Computed values

| Crystal | Symmetry | System | Functional | Mean atomic volume [Å³ per atom] |
|---|---|---|---|---|
| MgCdGe2P3As | P1 | +1.5% uniaxial strain along [010] | r²SCAN | 23.0 |
| AuCuHgGeS4 | I-4 | - | OFR2 | 21.0 |